DFT results

Task: estimate the r2SCAN+U result for brannerite-type manganese(II) metavanadate (C2/m).
Answer: free energy change from *OH to *O 2.11 eV and OH adsorption free energy 1.49 eV

Task: estimate the r2SCAN+U result for Ge₂VO₆ (Cmmm).
Answer: free energy change from *OH to *O 0.69 eV and OH adsorption free energy 0.56 eV